First-principles data

DFT (r2SCAN) gives Mg$_2$Zn$_3$O$_5$ (Imm2) (under biaxial strain of +1% in the (001) plane, other dimensions fixed) a mean distance to the nearest neighbour of 1.981 Å, a shortest distance from Mg to its first shell of neighbours of 1.975 Å and a longest distance from Mg to its first shell of neighbours of 1.984 Å.
DFT (PBEsol) predicts that GeSi$_5$N$_8$ (Pm) (under biaxial strain of +2.25% in the (001) plane, other dimensions fixed) has a mean distance to the nearest neighbour of 1.762 Å, a shortest distance from N to its first shell of neighbours of 1.735 Å and a longest distance from N to its first shell of neighbours of 1.859 Å.
DFT (PBE) predicts that WMoO$_6$ (Amm2) (sheared by +1.12% between the [010] and [001] axes) has a mean distance to the nearest neighbour of 1.786 Å, a shortest distance from O to its first shell of neighbours of 1.724 Å and a longest distance from O to its first shell of neighbours of 1.902 Å.
DFT (PBE) predicts that V$_4$AlSe$_8$ (F-43m) (in the unit cell of V$_4$AlS$_8$) has a mean distance to the nearest neighbour of 2.356 Å and a mean distance from the Se site to its first shell of neighbours of 2.449 Å.
DFT (PBEsol) predicts that Hf$_2$CrCN$_2$ (I4/mmm) (in the unit cell of Hf$_2$TiCN$_2$) has a mean distance to the nearest neighbour of 2.170 Å and a mean distance from the Cr site to its 6 nearest neighbours of 2.215 Å.
DFT (r2SCAN) predicts that Ta$_3$Nb$_5$N$_8$ (P3m1) (under biaxial strain of -2.4% in the (0001) plane, other dimensions fixed) has a mean distance to the nearest neighbour of 2.196 Å, a shortest distance from Ta to its first shell of neighbours of 2.193 Å and a longest distance from Ta to its first shell of neighbours of 2.202 Å.
DFT (PBE) gives SnTi$_5$N$_8$ (R-3m) (in the unit cell of SnGe$_5$N$_8$) a mean distance to the nearest neighbour of 1.958 Å and a mean distance from the Ti site to its first shell of neighbours of 2.009 Å.
DFT (PBEsol) gives Li2TiMoO6 (No. 146) (on the lattice of Li2ZrMoO6) a mean distance to the nearest neighbour of 1.898 Å and a mean distance from the Ti site to its 6 nearest neighbours of 2.010 Å.
DFT (r2SCAN) gives Zr$_5$NbN$_6$ (P-3m1) (in the unit cell of Ti$_5$NbN$_6$) a mean distance to the nearest neighbour of 2.130 Å and a mean distance from the Zr site to its 6 nearest neighbours of 2.142 Å.
DFT (PBE) predicts that La$_2$Ba$_2$CuO$_6$ (I4/mmm) (in the unit cell of Tl$_2$Ba$_2$CuO$_6$) has a mean distance to the nearest neighbour of 2.215 Å and a mean distance from the La site to its 2 nearest neighbours of 2.258 Å.
rev-vdW-DF2 gives Mo4SSe7 (Pm) (+1.5% biaxial strain in the (001) plane, other dimensions held) a mean distance to the nearest neighbour of 2.518 Å, a shortest distance from Se to its first shell of neighbours of 2.545 Å and a longest distance from Se to its first shell of neighbours of 2.561 Å.
DFT (PBE) gives a freestanding sheet of SnCuO$_2$ (-1.2% in-plane uniaxial strain perpendicular to the shortest lattice vector) a mean distance to the nearest neighbour of 2.022 Å, a height between the outermost atoms of 1.552 Å, a shortest distance from O to its first shell of neighbours of 1.938 Å, a longest distance from O to its first shell of neighbours of 1.965 Å and a transverse strain in the plane of 0.604 %.
rev-vdW-DF2 gives Y$_2$Ge$_2$Te$_5$ (P-3m1) (in the unit cell of Sc$_2$Ge$_2$Te$_5$) a mean distance to the nearest neighbour of 2.937 Å and a mean distance from the Y site to its 6 nearest neighbours of 3.036 Å.
DFT (r2SCAN) predicts that ZrNb2N3 (Immm) (+2% biaxial strain in the (001) plane, other dimensions held) has a mean distance to the nearest neighbour of 2.230 Å, a shortest distance from Zr to its first shell of neighbours of 2.233 Å and a longest distance from Zr to its first shell of neighbours of 2.264 Å.
DFT (PBEsol) predicts that Ta$_2$W$_3$ (Fmmm) (under biaxial strain of +2.4% in the (010) plane, other dimensions fixed) has a mean distance to the nearest neighbour of 2.781 Å, a shortest distance from Ta to its first shell of neighbours of 2.802 Å and a longest distance from Ta to its first shell of neighbours of 2.848 Å.
DFT (PBE) gives KCO$_2$ (Pbam) (sheared by +4.5% between the [010] and [001] axes) a mean distance to the nearest neighbour of 1.655 Å, a shortest distance from O to its first shell of neighbours of 1.264 Å and a longest distance from O to its first shell of neighbours of 1.268 Å.
DFT (PBEsol) predicts that 18R-ZnS (uniaxial strain ∥ [0001]: +1%, transverse dimensions constant) has a mean distance to the nearest neighbour of 2.327 Å, a shortest distance from Zn to its first shell of neighbours of 2.326 Å and a longest distance from Zn to its first shell of neighbours of 2.337 Å.
DFT (LDA) gives ZrSiC2 (P63mc) (on the lattice of TiSiC2) a mean distance to the nearest neighbour of 1.859 Å and a mean distance from the Zr site to its 4 nearest neighbours of 2.036 Å.
DFT (PBEsol) gives a freestanding sheet of VSnSe$_4$ (in-plane uniaxial ε = +2%, ⊥ shortest lattice translation, other dimensions kept constant) a mean distance to the nearest neighbour of 2.523 Å, a height between the outermost atoms of 3.085 Å, a shortest distance from V to its first shell of neighbours of 2.469 Å and a longest distance from V to its first shell of neighbours of 2.505 Å.
DFT (PBEsol) gives wurtzite MgSe (P63mc) (+1.8% shear strain between [0001] and [11-20]) a mean distance to the nearest neighbour of 2.567 Å, a shortest distance from Mg to its first shell of neighbours of 2.567 Å and a longest distance from Mg to its first shell of neighbours of 2.576 Å.
DFT (r2SCAN) gives Sc3AlN4 (Pmmm) (+1.5% biaxial strain in the (100) plane, other dimensions held) a mean distance to the nearest neighbour of 2.183 Å, a shortest distance from N to its first shell of neighbours of 2.137 Å and a longest distance from N to its first shell of neighbours of 2.292 Å.
DFT (PBEsol) predicts that Zr2VC (P63/mmc) (on the lattice of Zr2AlC) has a mean distance to the nearest neighbour of 2.484 Å and a mean distance from the V site to its 12 nearest neighbours of 3.139 Å.
DFT (PBEsol) gives Sc3Y2N5 (I4/mmm) (on the lattice of Sc3In2N5) a mean distance to the nearest neighbour of 2.207 Å and a mean distance from the Y site to its 6 nearest neighbours of 2.313 Å.
DFT (PBEsol) gives a freestanding sheet of HfSSe (under an in-plane biaxial strain of +2.4%) a mean distance to the nearest neighbour of 2.596 Å, a height between the outermost atoms of 2.931 Å, a shortest distance from Hf to its first shell of neighbours of 2.552 Å and a longest distance from Hf to its first shell of neighbours of 2.684 Å.
DFT (PBE) gives Cs$_3$RbPt$_2$Cl$_{12}$ (P-4m2) (sheared by +4.5% between the [001] and [100] axes) a mean distance to the nearest neighbour of 2.642 Å, a shortest distance from Pt to its first shell of neighbours of 2.350 Å and a longest distance from Pt to its first shell of neighbours of 2.355 Å.
DFT (PBE) gives NaKCl2 (R-3m) (on the lattice of NaAgCl2) a mean distance to the nearest neighbour of 2.776 Å and a mean distance from the K site to its 6 nearest neighbours of 2.943 Å.
DFT (r2SCAN) gives SrBiO$_3$ (P2$_1$/c) (under biaxial strain of +4.5% in the (001) plane, other dimensions fixed) a mean distance to the nearest neighbour of 2.283 Å, a shortest distance from Bi to its first shell of neighbours of 2.147 Å and a longest distance from Bi to its first shell of neighbours of 2.431 Å.
DFT (PBE) predicts that NiAs$_2$ (Pnnm) (in the unit cell of CuAs$_2$) has a mean distance to the nearest neighbour of 2.459 Å and a mean distance from the Ni site to its 6 nearest neighbours of 2.478 Å.
DFT (r2SCAN) predicts that SnSi4CGe4 (Cm) (+1.6% biaxial strain in the (001) plane, other dimensions held) has a mean distance to the nearest neighbour of 2.259 Å, a shortest distance from Sn to its first shell of neighbours of 2.264 Å and a longest distance from Sn to its first shell of neighbours of 2.264 Å.
DFT (PBE) gives Sc$_5$Y$_2$N$_7$ (R-3m) (in the unit cell of Sc$_5$In$_2$N$_7$) a mean distance to the nearest neighbour of 2.280 Å and a mean distance from the Y site to its 6 nearest neighbours of 2.357 Å.
DFT (PBE) predicts that HfNb$_3$C$_2$N$_2$ (P-6m2) (in the unit cell of TiNb$_3$C$_2$N$_2$) has a mean distance to the nearest neighbour of 2.194 Å and a mean distance from the Hf site to its 6 nearest neighbours of 2.210 Å.
DFT (PBE) predicts that Ni$_2$Ge (P6$_3$/mmc) (in the unit cell of Ni$_2$In) has a mean distance to the nearest neighbour of 2.540 Å and a mean distance from the Ge site to its 11 nearest neighbours of 2.697 Å.